{"compound": "monoclinic GeSiON2", "space_group": "P21, no. 4", "method": "HSE", "theoretical lowest direct bandgap [eV]": 5.53, "theoretical fundamental gap including spin–orbit effects [eV]": 5.50}
{"compound": "Hf2ON2", "space_group": "P1", "method": "HSE", "theoretical bandgap [eV]": 3.2}
{"compound": "L21 Co2CrGe", "method": "r²SCAN", "imaginary dielectric function ε2 (interband only) at 3 eV": 28, "imaginary dielectric function ε2 (interband only) at 5 eV": 8.0}
{"compound": "tetragonal SrPt2SnSi", "space_group": "P4/nmm, no. 129", "method": "r²SCAN", "bulk resistivity times mean free path along the axis where the product is largest [×10⁻¹⁶ Ω m²]": 38.9}
{"compound": "orthorhombic CaAl", "space_group": "Pmmn, no. 59", "method": "r²SCAN", "bulk resistivity times mean free path along the axis where the product is largest [×10⁻¹⁶ Ω m²]": 59.6}
{"compound": "trigonal Ba4Ta2O9", "space_group": "P-3c1, no. 165", "method": "r²SCAN", "theoretical lowest direct bandgap [eV]": 4.31, "theoretical fundamental gap including spin–orbit effects [eV]": 4.23}
{"compound": "NaLi3Np2Se6", "space_group": "C2/m", "method": "r²SCAN", "NN Np–Se separation [Å]": 2.68, "NN Li–Se separation [Å]": 2.72, "NN Na–Se separation [Å]": 2.94}
{"compound": "BaSr2TiO5", "space_group": "Immm", "method": "r2SCAN+SOC", "SOC-corrected r2SCAN band gap [eV]": 3.18}
{"compound": "tetragonal Pt9In2Sb", "space_group": "P4/mmm, no. 123", "method": "r²SCAN", "bulk resistivity times mean free path along the axis where the product is largest [×10⁻¹⁶ Ω m²]": 24.9}
{"compound": "hexagonal Mg3Ag3Zn2Ga", "space_group": "P-62m, no. 189", "method": "r²SCAN", "NN Mg–Zn separation [Å]": 2.72, "NN Mg–Ga separation [Å]": 2.76, "NN Ag–Zn separation [Å]": 2.86}
{"compound": "rhombohedral MgPt4Ga2Al", "space_group": "R-3m, no. 166", "method": "r²SCAN", "L* value": 79, "color coordinate a*": -1, "b* coordinate in CIELAB colour space": 8, "colour coordinate C* (CIELAB)": 8}
{"compound": "tetragonal KNaCdSnS4", "space_group": "I-4, no. 82", "method": "r2SCAN+rVV10", "conduction-band density-of-states effective mass [m0]": 0.31, "effective density of states in the conduction band at room temperature [per cm³]": 4.3e+18, "energy separation to the next conduction band [eV]": 1.66, "effective mass of a hole (m*h) [m0]": 1.3, "density of states effective mass of holes [m0]": 1.4, "effective density of states at the valence band edge at room temperature [per cm³]": 4.4e+19}